Computed values

Experiment gives the (001) surface of Cu (Fm-3m) a work function of 4.59 eV (fcc, single crystal, (001) face). Within DFT (LDA), the (001) surface of Cu (Fm-3m) (10.7 Å film) is found to have a vacuum work function of 4.9 eV.